| formula | space group | case | method | remark | indium-115 isotropic HFC constant [MHz] | ¹¹⁵In dipolar hyperfine coupling T (A∥ = A_iso + 2T) [MHz] |
|---|---|---|---|---|---|---|
| bixbyite indium oxide | Ia-3, no. 206 | Mg–N complex (Mg_In–N_O), charge +1, spin 1/2, on the In site with 6 O at a mean 2.19 Å, about C1 symmetry, nucleus: In with 5 O at 2.16 to 2.20 Å and 1 N at 2.27 Å, 2.27 Å from the atom with the most spin | HSE06 | the isotropic part lacks core polarization | -114 | 3.56 |
| indium phosphide | - | Ge substituting for P, charge 0, spin 1/2, about C1 symmetry, nucleus: In with 3 P at 2.56 to 2.58 Å and 1 Ge at 2.58 Å, 2.58 Å from the atom with the most spin | HSE06 | sensitive to the k-mesh; the isotropic part lacks core polarization | -84.3 | 3.21 |
| baddeleyite-type hafnium oxide | - | In–Li complex (In_Hf–Li_i), charge -1, spin 1/2, about C1 symmetry, nucleus: In with 7 O at 2.14 to 2.42 Å and 1 Li at 2.42 Å, part of the defect, 4.95 Å from the atom with the most spin | HSE06 | this charge is never the stable one; the isotropic part lacks core polarization | 12.5 | 0.09 |